crystal & space group & functional & remark & result \\
\hline
AuNiAgIn & F222, No. 22 & HISS & - & theoretical band gap 0.00 eV \\
RuIr₃ & Fmmm, No. 69 & mBEEF & - & density of states within about 0.4 eV of the Fermi level 0.849 states/eV per atom \\
NaFeI₄ & I4̄, No. 82 & DFT (LDA) & - & theoretical band gap 0.76 eV \\
barium iron tantalate & Fm3̄m, No. 225 & HSE06+BSE & not the ground state & binding energy of the lowest direct exciton 0.485 eV; refractive index at 589 nm with excitons 2.280 \\